Compound; Symmetry; Theory; Result
ScAlGe2; I4/mmm; DFT-r2SCAN; "Al quadrupolar coupling magnitude 0.510 MHz; highest-frequency Al NQR line 0.153 MHz"
Pt₄NiSr₂Sb₃; P4̄m2; DFT-r2SCAN; "antimony 5p occupation number per atom 3.7; centroid of the occupied Sb 5p PDOS (EF = 0) -3.97 eV"